Simulation summary

F on O's site in a stack of amorphous Al2O3 between Ru(0001) electrodes, 4.3 Å from the electrode's outer plane at interface 1, in the amorphous Al2O3, at a site bonded to 3 Al, 10.5×10¹³ per cm²; HSE06 (remark: one site in one model; run without spin; not checked against measurements); formation energy with the electron reservoir at the electrode Fermi level and F2 and O2 molecules as the atomic reservoirs: -0.27 eV
hydroxylated m-HfO2(-111) slab carrying 2.3 terminal OH and 2.3 bridging OH groups per square nanometre, reaction O-H* + O-InMe2* → (O)2InMe* + CH4 (later ligand exchange; following O-H* + InMe3 → O-InMe2* + CH4; the grafted In is bonded to one O and one OH of the surface), 1.31 nm² cell; RPBE//r2SCAN+rVV10 (remark: r2SCAN+rVV10 missed its lab check on barriers); activation energy: 1.54 eV; reverse barrier height measured from the adsorbed product state: 1.30 eV
gas-phase adduct of Al(CH3)(OH)Cl with H2O preceding protonolysis to Al(OH)2Cl and CH4, singlet; ωB97M-V//ωB97X-D3(BJ) (remark: not checked against measurements); relative enthalpy ΔH at 298 K (isolated reactants taken as zero): -87.7 kJ mol⁻¹
amorphous In-Ga oxide (In:Ga = 2:1), O atom (bonded to 2 In and 1 Ga; 3.79 Å from the defect) at interstitial H (charge +1; as a hydroxyl; nearest metals In at 2.5 Å, In at 2.7 Å, In at 2.7 Å, In at 2.8 Å and In at 2.9 Å); HSE06 on r2SCAN geometries (remark: such values missed their lab check; a learned potential made the glass); ¹⁷O C_Q: 5.69 MHz
amorphous indium tin zinc oxide (In:Sn:Zn = 1:1:1 in atomic ratio) with interstitial hydrogen, mean over 3 sites with 1 In + 1 Zn around the site, Fermi level at the conduction band minimum, against ½H2; HSE06 (remark: a learned potential made the glass; not checked against measurements); E_form at charge -1 (only hydride sites included at charge -1): 0.86 eV
O vacancy near the interface of orthorhombic HfO2(100) on amorphous Al2O3, 0.8 Å into the orthorhombic HfO2 from interface 1, at a site bonded to 1 Al + 2 Hf; r2SCAN (remark: one site in one model; the same calculation in HSE06 missed its lab check); U_eff (q = +1): 0.22 eV
cubic indium(III) oxide, pair made of a magnesium dopant on an indium site and a silicon dopant on an indium site, charge +1, spin 1/2, on the In site with 6 O at a mean 2.18 Å and the In site with 6 O at a mean 2.19 Å, about C1 symmetry, nucleus: In with 6 O at 2.12 to 2.29 Å, 2.24 Å from the atom with the most spin; r2SCAN on HSE06 geometries (remark: a lower, rearranged state exists; the isotropic part lacks core polarization); isotropic hyperfine coupling constant a_iso for ¹¹⁵In: -64.2 MHz; b(¹¹⁵In) (A∥ = a + 2b): -2.61 MHz
a-InZnO (In:Zn = 5:1), In atom (bonded to 5 O; 3.68 Å from the defect) at interstitial H (charge +1; as a hydroxyl; nearest metals Zn at 2.4 Å, In at 2.6 Å, In at 2.7 Å, In at 2.8 Å and Zn at 2.8 Å); r2SCAN (remark: such values missed their lab check, which had only other elements; a learned potential made the glass); ¹¹⁵In quadrupolar coupling constant C_Q: 214 MHz; electric-field-gradient (EFG) asymmetry η: 0.87
gallium nitride (GaN), pair made of a tin dopant on a gallium site and a hydrogen interstitial defect, in its lowest form at each charge; HSE06 (remark: not checked against measurements); lowest eigenvalue of the elastic dipole tensor in charge state 0 (positive for lattice expansion): 9.9 eV; middle principal value of the elastic dipole tensor Pij at q = 0 (positive = expands the crystal): 11.4 eV; largest principal value of the elastic dipole tensor in charge state 0 (positive for lattice expansion): 13.5 eV
CCHCCH(O)CH2CH2CC/Ir(100) adsorption system; r2SCAN+rVV10//rev-vdW-DF2 (remark: the same calculation in rev-vdW-DF2 missed its lab check); formation energy referenced to gas-phase CH4, H2O and H2: 7.63 eV
near-interface Si dangling bond with two Si neighbours and one O neighbour in Al:HfO2/SiO2/Si(001), 0.4 Å into the Si from interface 4, the lower (001) face of Si against SiO2, total charge 0, reaction: Si• + H2 → Si-H + H; HISS + transition-state theory with a kT/h prefactor (remark: one path at one site in one model; the released atom ends up bonded, not free; an end point may not be fully relaxed; the path dips below its start; the reactants have a lower arrangement; the same calculation in HSE06 missed its lab check); log10(kf/s⁻¹) with zero-point energy correction at 125 °C: 5.3; log10(kf/s⁻¹) with zero-point energy correction at 400 °C: 8.7
α-cristobalite SiO2(101) with 4.9 single silanols per nm², band of the bend of OH bonded to Si (mixed with the Si-O stretch of OH bonded to Si; motion of the slab's own bonds; one mode per cell) at the reacting site before the step O-SiMe3* + ZrCp(NMe2)3 → O-Zr(C5H5)(NMe2)2* + SiMe3(NMe2) (earlier: SiMe3(NMe2) binds at O-H and loses NMe2 as HNMe2), 1.6 nm² cell; rev-vdW-DF2 (remark: such values missed their lab check in r2SCAN+rVV10); harmonic wavenumber: 974 1/cm